| crystal | symmetry | system | method | result |
|---|---|---|---|---|
| RuNbO4 | Cmmm | +2.25% shear strain between [100] and [001] | GGA-PBE | net magnetic moment μ 0.17 Bohr magnetons per atom |
| Ge1 In1 Sb1 Te4 | - | 2D form | r²SCAN | electronic DOS g(E_F) 0.279 states/eV per atom |